Crystal  Symmetry  Functional  Result  experimental value
wolframite-type GaTaO4  P2/c  r2SCAN+rVV10  density 8.28 g/cm³; energy above competing phases -25 meV/atom; cohesive energy 6.54 eV/atom  -
Tb2SF4  R-3m, No. 166  PBE  density 7.12 g/cm³; energy above competing phases 42 meV/atom  -
barium nickel actinium oxide BaNiAc2O5  Immm, No. 71  r2SCAN+U  density 8.12 g/cm³; energy above competing phases 50 meV/atom  -
gadolinium manganese chloride Gd2MnCl  P6_3/mmc, No. 194  PBE  density 6.13 g/cm³; energy above competing phases 89 meV/atom; cohesive energy 3.88 eV/atom; states at Fermi level 1.08 per eV per atom  -
nickel oxide NiO2  Pnnm, No. 58  r2SCAN  density 5.45 g/cm³; cohesive energy 4.30 eV/atom  -
LiFeGe  Pmmn  r2SCAN  density 5.21 g/cm³; energy above competing phases 77 meV/atom; cohesive energy 3.52 eV/atom; states at Fermi level 0.39 per eV per atom  -
mercury hafnium oxide HgHfO3  R-3c, No. 167  r2SCAN+rVV10  density 10.98 g/cm³; energy above competing phases 68 meV/atom; cohesive energy 5.62 eV/atom  -
cesium chromium arsenide Cs2Cr7As6  C2/m, No. 12  PBE  density 5.51 g/cm³; energy above competing phases 16 meV/atom; cohesive energy 3.43 eV/atom; states at Fermi level 0.49 per eV per atom  -
Ti-V-Mn compound TiV2Mn2  P4/nmm, No. 129  r2SCAN  density 6.24 g/cm³; energy above competing phases 44 meV/atom; cohesive energy 4.23 eV/atom; states at Fermi level 0.85 per eV per atom  -
LaFeCoB2  I-4m2  r2SCAN  density 6.83 g/cm³; energy above competing phases 67 meV/atom; cohesive energy 5.47 eV/atom; states at Fermi level 0.31 per eV per atom  -
thallium telluride Tl2Te  Immm, No. 71  r2SCAN  density 7.36 g/cm³; cohesive energy 2.42 eV/atom; states at Fermi level 0.064 per eV per atom  Tl2Te (C2/c): cohesive energy = 2.22 eV per atom (heats of formation)
strontium scandium actinium oxide SrSc2Ac2O7  I4/mmm, No. 139  PBE  density 6.84 g/cm³; energy above competing phases 40 meV/atom; cohesive energy 6.58 eV/atom  -
rock-salt-derived Mg2NbN3  C2/m, No. 12  r2SCAN  density 4.88 g/cm³; energy above competing phases 18 meV/atom; cohesive energy 5.26 eV/atom  -
Cu2Fe3F10  C2/m  r2SCAN+U  density 4.46 g/cm³  -
nickel iron titanium oxide NiFe2TiO6  R3, No. 146  r2SCAN+U  density 5.15 g/cm³; energy above competing phases 28 meV/atom  -
Si(BO3)Cl  R3, No. 146  optB86b-vdW  density 1.96 g/cm³; energy above competing phases 45 meV/atom  -